r2SCAN meta-GGA gives ScZrCu2 (space group Pm, #6) a shortest Zr–Cu distance of 2.63 angstrom and a shortest Sc–Cu distance of 2.66 angstrom.